DFT results

PBEsol run on CoNiZnSn (I4̄m2, no. 119), on the lattice of CoNiZnGe finished: net magnetization = 0.0 Bohr magnetons per atom
HSE06 run on SrCaBeP₂ (Cmc2₁, no. 36) finished: calculated smallest valence-to-conduction band gap at the same k-point = 1.776 eV
PBEsol run on CaPtAuIn (R3m, no. 160) finished: elastic stiffness c13 = 30.32 GPa, elastic stiffness c33 = 42.57 GPa, elastic stiffness c44 = 24.63 GPa, intraband plasma frequency ω_p (isotropic average) = 6.215 eV, ω_p (basal plane) = 6.886 eV, free-carrier plasma energy in the c direction = 4.591 eV
PBEsol run on Ta₃MoO₆ (R3, no. 146) finished: calculated band gap = 0.0 eV
PBEsol run on Y₃PSe₂ (P3̄m1, no. 164), on the lattice of Y3PS2 finished: ρλ figure of merit for c-axis transport = 12.64 10⁻¹⁶ Ω m²
EAM (force field) run on FeNi₅ (P4/mmm, no. 123) finished: bulk modulus B = 166 GPa
HSE06+D3(BJ) run on CuAuF4 (C2/m) finished: volume per atom = 14 Å3/atom
r2SCAN run on MgPb₃S₂Se₂ (R3̄m, no. 166) finished: formation energy from the elements = -0.9 eV/atom
HSE06 run on CoNi₂Cu₃Sn₆ (R3̄, no. 148) finished: formation energy from the elements = -0.1 eV/atom
PBEsol run on ZrMo₃B₄ (Pmm2, no. 25) (remark: without LO-TO splitting) finished: highest phonon wavenumber at q = 0 (without LO–TO splitting) = 736 cm^-1
r2SCAN+D3(BJ)-ATM run on In₄N₂PSb (P3m1, no. 156), -1% biaxial strain in the (0001) plane (remark: doubtful) finished: energy relative to the unstrained structure = 1.600 meV atom⁻¹
PET-OMAD-S (machine-learned potential) run on YCu3As2 (P-3m1) finished: elastic stiffness c11 = 189.6 GPa, elastic stiffness c12 = 84.66 GPa, elastic stiffness c13 = 58.60 GPa, elastic stiffness c33 = 147.1 GPa, elastic stiffness c44 = 6.64 GPa